Calculated properties

compound & symmetry & theory & remark & energy of mixing from NaAg2BiBr6 and NaAg2BiCl6 in the R3 structure [meV/atom] \\
\hline
triclinic NaAg$_2$BiBr$_3$Cl$_3$ & #1 & TM & doubtful: it includes the strain energy of another functional's geometry & 3.857 \\